Calculated properties

Calculations on the Be6NiZn (11-20) surface (R-3m, rhombohedral) (t_film = 9.2 Å) with r2SCAN+rVV10 yield a surface energy per unit area of 1.99 J/m^2.

With hybrid DFT (HSE06), we obtain for the AgAs2 (001) surface (P2_1/c, monoclinic) (t_film = 11.5 Å) (remark: doubtful: it includes the strain energy of another functional's geometry) a surface energy per unit area of 0.94 J/m^2.